First-principles data

DFT-r2SCAN gives RbScO₂ (P6₃/mmc) a compression modulus of 106 GPa.